Computed values

DFT-PBEsol gives NaCl-type LaSe a density of states within about 0.4 eV of the Fermi energy of 0.587 states/eV per atom, a G<sub>VRH</sub> of 35.53 GPa, a Young's modulus (Voigt–Reuss–Hill average) of 92.58 GPa, an elastic stiffness c11 of 199.9 GPa, an elastic stiffness c12 of 17.37 GPa and an elastic stiffness c44 of 16.56 GPa.